First-principles data

formula & symmetry & theory & calculated bandgap [eV] \\
\hline
YSeO3F & P21/m & evGW0@PBEsol & 6.70 \\
TlCd$_{2}$AgSe$_{4}$ & I$\bar{4}$2m & vdW-DF-cx & 0.00 \\